DFT results

[DFT (r2SCAN)] ordered Sc₀.₂₅Ga₀.₂₅Al₀.₅N in Cm, No. 8, uniaxial strain ∥ [001]: -3%: strain energy = 7.525 meV atom⁻¹, axial stress under uniaxial loading (tensile positive) = -6.689 GPa
[MACE-MPA-0 (machine-learned potential)] Ag₃Au in I4/mmm, No. 139, under biaxial strain of -3% in the (001) plane, other dimensions fixed: strain energy = 22.09 meV atom⁻¹, ⟨σ_∥⟩ (tension positive) = -7.243 GPa
[EAM (force field)] PdNiPt₈ in P4/m, No. 83, biaxially strained by +0.8% in the (001) plane: strain energy = 1.369 meV atom⁻¹, ⟨σ_∥⟩ (tension positive) = 1.850 GPa
[MACE-MPA-0 (machine-learned potential)] Zn₄Mg₃O₇ in R3m, No. 160, biaxially strained by +3% in the (0001) plane: strain energy = 15.78 meV atom⁻¹, ⟨σ_∥⟩ (tension positive) = 6.544 GPa
[LAK] ordered BaZr₀.₅Ti₀.₅N₂ in P4mm, No. 99, under biaxial strain of +2.4% in the (001) plane, other dimensions fixed: strain energy = 16.88 meV atom⁻¹, ⟨σ_∥⟩ (tension positive) = 6.215 GPa
[Tersoff (force field)] wurtzite GaAs in P63mc, -1.5% biaxial strain in the (11-20) plane: strain energy = 4.350 meV atom⁻¹, ⟨σ_∥⟩ (tension positive) = -2.045 GPa
[SevenNet-l3i5 (machine-learned potential)] RhCu2In in P4/mmm, +2.4% uniaxial strain along [001], other dimensions held: strain energy = 3.790 meV atom⁻¹, axial stress under uniaxial loading (tensile positive) = 3.340 GPa
[PET-OMAD-S (machine-learned potential)] TaW4 in R-3m, +2% biaxial strain in the (11-20) plane: strain energy = 15.81 meV atom⁻¹, ⟨σ_∥⟩ (tension positive) = 7.692 GPa
[PET-MAD-S 1.6 (machine-learned potential)] AlIn₂Y₂N₅ in R3̄m, No. 166, +1.5% shear deformation between [0001] and [112̄0]: strain energy = 0.796 meV atom⁻¹, shear stress σ_s = 1.375 GPa
[MACE-MPA-0 (machine-learned potential)] ordered In₀.₆Ga₀.₄P₀.₄Sb₀.₆ in C2, No. 5, biaxially strained by -1.6% in the (010) plane: strain energy = 2.963 meV atom⁻¹, ⟨σ_∥⟩ (tension positive) = -1.023 GPa
[PET-OMat-S (machine-learned potential)] ordered ScTe₀.₅S₀.₅ in R3m, No. 160, biaxially strained by +1% in the (112̄0) plane: strain energy = 2.328 meV atom⁻¹, ⟨σ_∥⟩ (tension positive) = 1.643 GPa
[r2SCAN+D3(BJ)] HfSnS4 in P3m1, +0.75% biaxial strain in the (0001) plane: strain energy = 1.245 meV atom⁻¹, ⟨σ_∥⟩ (tension positive) = 1.254 GPa
[SevenNet-l3i5 (machine-learned potential)] TaBi₂NaO₆ in R3, No. 146, biaxially strained by -1.5% in the (101̄0) plane: strain energy = 1.708 meV atom⁻¹, ⟨σ_∥⟩ (tension positive) = -1.244 GPa
[GFN1-xTB (tight binding)] 2H-SiC in P63mc, +1.6% uniaxial strain along [1-100]: strain energy = 3.135 meV atom⁻¹, axial stress under uniaxial loading (tensile positive) = 5.548 GPa
[spline MEAM (force field)] alpha-tantalum, uniaxial strain ∥ [111]: +2.4%: strain energy = 7.801 meV atom⁻¹, axial stress under uniaxial loading (tensile positive) = 5.474 GPa
[PBEsol+U] AgZnPO₄ (silver zinc phosphate) in I4̄, No. 82, under biaxial strain of +1.6% in the (001) plane, other dimensions fixed: strain energy = 3.728 meV atom⁻¹, ⟨σ_∥⟩ (tension positive) = 2.572 GPa